First-principles data

formula  symmetry  case  functional  remark  result  measured
orthorhombic Zr$_3$Ge$_3$N$_8$  Imm2, #44  -  DFT (r2SCAN)  -  lattice parameter a 5.959 Å; b lattice parameter 6.289 Å; c-axis length 9.145 Å  -
orthorhombic Sc$_3$Te$_4$  Pbam, #55  neutral vacancy on the Te sublattice (V$_{\mathrm{Te}}$) (4-fold site), 28-atom cell, Sc-rich  PET-OMAD-S (machine-learned potential)  -  defect formation enthalpy ΔH$_f$ 1.23 eV  -
monoclinic Cs$_2$BaCd$_2$Se$_4$  C2/m, #12  -  hybrid DFT (HSE06)  -  lattice parameter a 17.50 Å; b lattice parameter 4.543 Å; c-axis length 8.736 Å; density 4.820 g/cm³; mean nearest-neighbor separation 2.947 Å; conventional unit cell angle β 110.6 deg  -
monoclinic CsPd$_2$F$_5$  C2/c, #15  -  DFT (r2SCAN)  -  near-Fermi-level density of states (DOS, window half-width ≈ 0.4 eV) 0.491 states/eV per atom  -
rhombohedral VTi$_3$C$_3$N  R3m, #160  (11$\bar{2}$0) surface, 4.5 Å film  hybrid DFT (HSE06)  -  near-Fermi-level density of states (DOS, window half-width ≈ 0.2 eV) 0.249 states/eV per atom  -
Pd2AuCu3  P4/mmm  (110) surface, 4.3 Å film  PET-OMAD-S (machine-learned potential)  -  γ$_{surf}$ 1.47 J/m2  -
CoNi2Te2  Ibam  (010) surface, 15.5 Å film  HISS  -  near-Fermi-level density of states (DOS, window half-width ≈ 0.2 eV) 0.329 states/eV per atom  -
Ruddlesden-Popper Sr2TiO4  I4/mmm  (100) surface, 5.8 Å film  hybrid DFT (HSE06)  -  E$_{vac}$ − E$_{CBM}$ 1.34 eV  -
ZrTiAg  -  (101) film, about 10 Å thick  PBEsol+DMFT  -  largest paramagnetic-state d-shell local moment at long times 0.555 Bohr magnetons; maximum instantaneous local moment of a d shell 1.760 Bohr magnetons; m*/m$_{band}$ 1.173  -
tetragonal La$_2$Sb  P4/nmm, #129  (100) surface, 9.2 Å film  v2-sregTM  -  near-Fermi-level density of states (DOS, window half-width ≈ 0.2 eV) 1.449 states/eV per atom  -
SrNbNO2  P4mm  Y substituting for Sr, 1 in 8  DFT-PBEsol  -  energy of substitution -0.40 eV  -
orthorhombic BaCuMnSe$_3$  Cmcm, #63  (110) surface, 7.6 Å film  DFT-PBEsol  -  γ$_{surf}$ 0.39 J/m2  -
trigonal SrIrRhO$_6$  P312, #149  neutral Sr self-interstitial (Sr$_{\mathrm{i}}$), 27-atom cell, from the pure elements  SevenNet-0 (machine-learned potential)  -  defect formation enthalpy ΔH$_f$ -3.37 eV  -
tetragonal RhPdZnGa  P4mm, #99  (110) surface, 10.7 Å film  DFT (r2SCAN)  -  mean nearest-neighbor separation 2.547 Å; separation of the film's two opposite outermost atomic planes 8.946 Å; shortest interatomic distance d$_{min}$ 2.451 Å  -
hexagonal Ti$_2$PtAl$_3$  P6$_3$/mmc, #194  -  PET-OMat-S (machine-learned potential)  -  Voigt–Reuss–Hill shear modulus 84.92 GPa; VRH Young's modulus 210.7 GPa; C$_{11}$ 235.9 GPa; C$_{12}$ 64.78 GPa; C$_{13}$ 89.24 GPa; C$_{33}$ 266.6 GPa  -
monoclinic Ca$_3$Zn$_8$In$_3$  C2/m, #12  -  hybrid DFT (HSE06)  -  near-Fermi-level density of states (DOS, window half-width ≈ 0.4 eV) 0.311 states/eV per atom  -
monoclinic AuSnSbTe$_3$  P2$_1$/m, #11  (010) surface, 6.4 Å film  hybrid DFT (HSE06)  -  valence band maximum below the vacuum level 5.02 eV  -
monoclinic USbAsO$_6$  Cm, #8  sheet, 2 layers  r2SCAN+D3(BJ)  -  energy of cleavage 0.57 J/m2  -
monoclinic arsenic triselenide (As$_2$Se$_3$)  C2/m, #12  -  BEEF-vdW  -  theoretical largest energy gap near the Fermi level 0.670 eV; theoretical energy of the lowest unoccupied state relative to the highest occupied state 0.670 eV  As2Se3 (amorphous): optical gap 1.75 eV (approximate)
tetragonal CaIrSn$_3$  I4mm, #107  (100) surface, 4.7 Å film  DFT (LDA)  -  WF 3.97 eV  -
In2Ga4P3Sb3  P3m1  -  MACE-MPA-0+D3(BJ) (machine-learned potential)  -  bulk modulus B 58 GPa  -
trigonal Ni$_2$AuSn$_2$  P3m1, #156  (11$\bar{2}$0) surface, 6.4 Å film  DFT (LDA)  doubtful  near-Fermi-level density of states (DOS, window half-width ≈ 0.2 eV) 0.630 states/eV per atom  -
triclinic vanadium(III) sulfide (V$_2$S$_3$)  P$\bar{1}$, #2  -  PBEsol+DMFT  -  largest paramagnetic-state d-shell local moment at long times 1.909 Bohr magnetons; maximum instantaneous local moment of a d shell 2.389 Bohr magnetons  -
orthorhombic Pd$_3$Pt$_9$Al$_4$  Amm2, #38  -  DFT (r2SCAN)  -  reflectance at 589 nm 60.27 %; real refractive index (589 nm) 3.773; k at 589 nm 3.899; real refractive index (193 nm) 1.768; k at 193 nm 1.659  -
tetragonal Ag$_6$TaNbTe$_8$  P$\bar{4}$m2, #115  substitutional Pb on the Ag site (Pb$_{\mathrm{Ag}}$) (site 1 of 3), 1 in 12  DFT (r2SCAN)  doubtful: two programs disagree under PBEsol  net spin magnetization integrated over the cell 1 Bohr magnetons  -
tetragonal zinc germanium arsenide (ZnGeAs$_2$)  P$\bar{4}$m2, #115  substitutional Sn on the Ge site (Sn$_{\mathrm{Ge}}$), 1 in 8  hybrid DFT (HSE06)  -  near-Fermi-level density of states (DOS, window half-width ≈ 0.4 eV) 0.024 states/eV per atom  -
tetragonal RbKCdO$_2$  I4mm, #107  -  MACE-MPA-0 (machine-learned potential)  -  cell volume per atom 24.5 Å3/atom  -
θ-alumina  C2/m, #12  substitutional P on the O site (P$_{\mathrm{O}}$) (site 1 of 3), 1 in 36  GAM  -  net spin magnetization integrated over the cell 1 Bohr magnetons; maximum site-projected spin moment 0.310 Bohr magnetons  -
Cd2Zn3Te5  R3m  neutral Zn-on-Te antisite (site 4 of 5), 40-atom cell, from the pure elements  AM05  doubtful: it includes the strain energy of another functional's geometry  defect formation enthalpy ΔH$_f$ 4.44 eV  -
GeSi2C3  Cm  neutral Ge-on-C antisite (site 1 of 3), 54-atom cell  hybrid DFT (HSE06)  doubtful: the result may have an error that comes from the set-up or the analysis  avg. 1NN radial relaxation around the defect (+ outward, − inward) 0.339 Å  -
hexagonal La$_2$Se$_2$HF  P$\bar{6}$m2, #187  neutral La self-interstitial (La$_{\mathrm{i}}$), 24-atom cell  DFT-PBEsol  -  theoretical largest energy gap near the Fermi level 1.901 eV; theoretical energy of the lowest unoccupied state relative to the highest occupied state 0.000 eV  -
Hf4BN2  Cmcm  neutral H interstitial, 42-atom cell  optPBE-vdW  doubtful: the average over energy may be far from the value at the Fermi level itself, and can even change the other way  near-Fermi-level density of states (DOS, window half-width ≈ 0.4 eV) 0.345 states/eV per atom  -